r2SCAN+rVV10 predicts that an O atom (bonded to 2 H, and to Al of the surface) of intact adsorbed H2O on clean α-Al$_{2}$O$_{3}$(0001) surface (coverage 0.73 per nm²) has a length of the O–H bond of 0.97 Å, an adsorbate–substrate bond distance d(O–Al) of 1.93 Å and a Δz above the uppermost heavy atom of the adsorbate-free surface of 2.1 Å.